Calculated properties

* orthorhombic W6Ir5Pt in Pmm2, No. 25, at 5 GPa: PW91 DOS within ~0.4 eV of E_F 0.585 states/eV per atom
* trigonal Ga4TeSe3 in P3m1, No. 156, +1% uniaxial strain along [0001], other dimensions held: PBE+D3(BJ) (remark: without LO-TO splitting) highest optical phonon frequency at Γ 295 1/cm
* monoclinic WMoO4 in Cm, No. 8, at 4 GPa: PBE+D3(BJ) calculated energy gap 0.80 eV
* monoclinic Pt2Pb7Sn in Cm, No. 8: PBEsol smallest first-neighbour distance of platinum 2.746 Å, distance from platinum to the furthest atom in its first coordination sphere 2.946 Å
* hexagonal Ge3Si in P-6m2, No. 187, -1.5% uniaxial strain along [0001]: LDA (remark: without LO-TO splitting) highest optical phonon frequency at Γ 406 1/cm
* trigonal Ge7SiC8 in P3m1, No. 156, +1.6% biaxial strain in the (0001) plane: rev-vdW-DF2 V/N 13.2 Å³ per atom
* orthorhombic In5Sb4Bi in Imm2, No. 44, +1.5% biaxial strain in the (001) plane, other dimensions held: PBEsol energy difference ΔE with respect to the unstrained lattice 4.277 meV per atom, mean in-plane stress σ_∥ (positive = tensile) 1.265 GPa
* cubic CdTe2 in Pa-3, No. 205: MACE-MPA-0+D3(BJ) (machine-learned potential) compression modulus 42 GPa